{"formula": "TlAlSSe", "sg": "Pm", "xc": "r2SCAN+D3(BJ)", "remark": "without LO-TO splitting", "highest optical phonon frequency at Γ [cm⁻¹]": 441}
{"formula": "Sr2Lu2Cu2Se3S3", "sg": "Cm", "case": "uniaxially strained by -1.5% along [010]", "xc": "r2SCAN meta-GGA", "energy relative to the unstrained structure [meV per atom]": 1.930, "stress along the uniaxial loading direction (positive for tension) [GPa]": -1.845}
{"formula": "Nb2Mn3Sn", "sg": "R-3m", "xc": "DFT-LDA", "electronic density of states near the Fermi level (within about 0.2 eV) [states/eV per atom]": 1.184, "spin polarisation of the electronic states near the Fermi level [%]": 58.12, "max. atomic spin moment ms [μB]": 1.198}
{"formula": "CaZnSe2 (calcium zinc selenide)", "sg": "R-3m", "xc": "HSE06 hybrid DFT", "remark": "without LO-TO splitting", "highest optical phonon frequency at Γ [cm⁻¹]": 225}
{"formula": "YAgSe2", "sg": "P2/m", "xc": "MACE-MPA-0 (machine-learned potential)", "G_Hill [GPa]": 16.79, "E_VRH [GPa]": 44.29, "νH": 0.319, "longitudinal acoustic velocity (polycrystalline average) [km/s]": 3.409, "vt (polycrystal) [km/s]": 1.757, "Debye temperature from elastic constants [K]": 195.1}
{"formula": "Li2PbF6 (lithium lead fluoride)", "sg": "P-31m", "xc": "HSE06 hybrid DFT", "remark": "doubtful", "hole conductivity effective mass (directional harmonic mean) [m0]": 2.128}
{"formula": "YGaSi2O7", "sg": "C2", "xc": "DFT-LDA", "mean atomic volume [Å³ per atom]": 11.0}
{"formula": "BaZnOSe", "sg": "P3m1", "xc": "DFT (PBEsol)", "isotropically averaged refractive index n(λ → ∞)": 2.397}
{"formula": "intermetallic YScZnIn", "sg": "F-43m", "case": "constrained to the YScAgIn lattice", "xc": "r2SCAN meta-GGA", "calculated Eg [eV]": 0.00}
{"formula": "Ba3MgO4 (barium magnesium oxide)", "sg": "Pm-3m", "xc": "rigid-ion Morse (force field)", "mean atomic volume [Å³ per atom]": 18.9}
{"formula": "AsFCl2", "sg": "Cm", "case": "P = 1.5 GPa", "xc": "HSE06+D3(BJ)", "calculated lowest direct bandgap [eV]": 4.951}
{"formula": "Ge3N4", "sg": "I-43d", "xc": "PET-OMat-S (machine-learned potential)", "mean atomic volume [Å³ per atom]": 11.6}
{"formula": "RbScF2Cl2", "sg": "P4/mmm", "xc": "DFT (PBEsol)", "static relative permittivity": 8.0}
{"formula": "intermetallic Zr2FeHg", "sg": "P4/mmm", "xc": "DFT (PBEsol)", "magnetic moment per atom [μB/atom]": 0.13}
{"formula": "LaZrCo2Si2 (lanthanum zirconium cobalt silicide)", "sg": "P-3m1", "xc": "AM05", "electronic density of states near the Fermi level (within about 0.2 eV) [states/eV per atom]": 0.815}
{"formula": "In2Se (indium selenide)", "sg": "P-3m1", "case": "(11-20) in-plane biaxial strain of -0.5%", "xc": "DFT (PBEsol)", "lowest zone-centre optic mode frequency (negative when imaginary) [cm⁻¹]": 85.81}
{"formula": "In2CO", "sg": "R-3m", "xc": "HSE06 hybrid DFT", "lowest zone-centre optic mode frequency (negative when imaginary) [cm⁻¹]": 51.66}
{"formula": "intermetallic Mg4CuZn", "sg": "I422", "xc": "PET-OMat-S (machine-learned potential)", "second-order elastic constant C44 [GPa]": 28.40, "νH": 0.328}
{"formula": "BaSbBiO6", "sg": "P312", "xc": "AM05", "electron effective mass [m0]": 0.49}
{"formula": "PtTe5 (platinum telluride)", "sg": "P2/m", "xc": "HISS", "electronic density of states near the Fermi level (within about 0.4 eV) [states/eV per atom]": 0.130}
{"formula": "intermetallic Ir5Ni", "sg": "P4/mmm", "xc": "TM", "mean atomic volume [Å³ per atom]": 13.5}
{"formula": "SrAl2S2Se2", "sg": "Cccm", "xc": "DFT (PBEsol)", "hole conductivity effective mass (directional harmonic mean) [m0]": 0.744, "G_Hill [GPa]": 22.76, "E_VRH [GPa]": 56.74, "νH": 0.246, "longitudinal acoustic velocity (polycrystalline average) [km/s]": 4.380}
{"formula": "Lu3AlC (lutetium aluminum carbide)", "sg": "Pm-3m", "case": "constrained to the Y3AlC lattice", "xc": "r2SCAN-L", "electronic density of states near the Fermi level (within about 0.2 eV) [states/eV per atom]": 0.135}
{"formula": "GaAlB2Sb4", "sg": "Pmm2", "xc": "DFT (PBEsol)", "G_Hill [GPa]": 43.08, "E_VRH [GPa]": 107.6, "highest zone-center phonon frequency of the computed cell [cm⁻¹]": 517.9, "excess enthalpy over a mechanical mixture of Pmm2 GaAl3Sb4 and Pmm2 GaB3Sb4 [meV per atom]": 102.3, "νH": 0.249, "empirical Vickers hardness estimate [GPa]": 6.505}